First-principles data

compound & space group & theory & average distance from the Se site to its 4 nearest neighbors [Å] \\
\hline
MgCd$_{2}$Zn$_{3}$Se$_{6}$ & Cm & DFT-HSE06 & 2.553 \\
CuCdAlSe$_{3}$ & Cm & DFT-r2SCAN & 2.498 \\